ordered GeSe₁.₅S₀.₅ (Cm, no. 8), n-type carriers by HSE06 with spin–orbit coupling → highest power factor over relaxation time (with a coefficient of at least 100 microvolt per K, 600 K) 8.0 ×10¹⁰ W/(m K² s), highest power factor over relaxation time (with a coefficient of at least 100 microvolt per K, 900 K) 17 ×10¹⁰ W/(m K² s)
Cs2NaVF6 (C2/m) by HSE06 → electronic permittivity 2.24, refractive index 1.50, birefringence 0.006, reflectance below the gap 0.039, electronic polarisability 12.0 Å³ per formula unit
Zn₄B₆O₁₂Se (I4̄3m, no. 217) by r²SCAN (remark: without LO-TO splitting) → highest zone-center phonon 1074 cm⁻¹
MnGa₄ (Im3̄m, no. 229), at 300 K by r²SCAN → frequency below which heat is carried (50%) 71 cm-1, frequency below which heat is carried (90%) 199 cm-1
GaIrSe₃ (Pnma, no. 62) by r²SCAN → highest polar longitudinal frequency 290 cm-1
ordered Sc₀.₂₅Al₀.₇₅N (Cm, no. 8) by r²SCAN → elastic constant (C11) 296 GPa, elastic constant (C12) 122 GPa, elastic constant (C13) 120 GPa, elastic constant (C22) 341 GPa, elastic constant (C23) 125 GPa, elastic constant (C33) 331 GPa
LiGaSe2 (Pna21) by r²SCAN → strongest Raman line 165 cm-1, strongest Raman line percent of area 46, strongest Raman line efficiency 730 ×10⁻⁹ per cm per sr, total Raman efficiency 1600 ×10⁻⁹ per cm per sr, mean electronic permittivity 5.28
potassium trichlorocadmate (Pnma, no. 62), at 300 K by r2SCAN+rVV10 → lattice thermal conductivity (a) 0.73 W/(m K), lattice thermal conductivity (b) 1.4 W/(m K), lattice thermal conductivity (c) 0.61 W/(m K)
zirconium(IV) fluoride (P2₁/c, no. 14), p-type carriers by HSE06 with spin–orbit coupling (remark: The holes are so heavy that they may hop rather than move in bands, which the calculation assumes) → Seebeck coefficient at 300 K (doping 1e+18 per cm³) 837 μV/K, Seebeck coefficient at 300 K (doping 1e+19 per cm³) 638 μV/K, Seebeck coefficient at 300 K (doping 1e+20 per cm³) 440 μV/K, Seebeck coefficient at 300 K (doping 1e+21 per cm³) 241 μV/K
MgTa₂S₄ (Imm2, no. 44) by HSE06 with spin–orbit coupling → undoped carriers of each sign (300 K) 1.4e+15 per cm³, undoped carriers of each sign (600 K) 4.9e+17 per cm³, undoped carriers of each sign (900 K) 4.8e+18 per cm³
disilver sulfide (P2₁2₁2₁, no. 19), p-type carriers by r2SCAN with spin–orbit coupling (remark: The undoped crystal's own electrons and holes change the coefficient by 10 μV/K or more up to 10²⁰ per cm³ at 300 K, up to 10²⁰ at 600 K and up to 10²⁰ at 900 K, and the second set's often at heavier doping and lower temperature too. Those values, of which some even have their sign reversed, hang on the overlap, and on giving electrons and holes the same relaxation time. r2SCAN can close a real gap. HSE06 gives these bands a gap of 0.11 eV) → highest power factor over relaxation time (300 K) 6.1 ×10¹⁰ W/(m K² s), highest power factor over relaxation time (600 K) 19 ×10¹⁰ W/(m K² s), highest power factor over relaxation time (900 K) 30 ×10¹⁰ W/(m K² s)
BaMn₂O₃ (Immm, no. 71), at 300 K by r2SCAN+U → lattice thermal conductivity (a) 4.2 W/(m K), lattice thermal conductivity (b) 5.6 W/(m K), lattice thermal conductivity (c) 4.7 W/(m K)
AgHg₂InS₄ (I4̄2m, no. 121), p-type carriers by r2SCAN with spin–orbit coupling (remark: The undoped crystal's own electrons and holes change the coefficient by 10 μV/K or more up to 10¹⁹ per cm³ at 600 K and up to 10²⁰ at 900 K, and the second set's often at heavier doping and lower temperature too. Those values, of which some even have their sign reversed, hang on the gap, and on giving electrons and holes the same relaxation time. r2SCAN usually makes a gap too narrow. HSE06 gives these bands a gap of 0.90 eV) → highest power factor over relaxation time (with a coefficient of at least 100 microvolt per K, 300 K) 11 ×10¹⁰ W/(m K² s)
RbNdS₂ (R3̄m, no. 166) by r2SCAN+rVV10 → nearest neighbours (Nd–S) 2.86 Å, nearest neighbours (Rb–S) 3.33 Å
full-Heusler Ni2HfSn (Fm-3m) by PBEsol with spin–orbit coupling → superconducting temperature at other mu star (0.10) 1.7 K, superconducting temperature at other mu star (0.16) 0.59 K
MgIn₂GeO₆ (R3, no. 146) by r²SCAN → elastic constant (C15) 5.7 GPa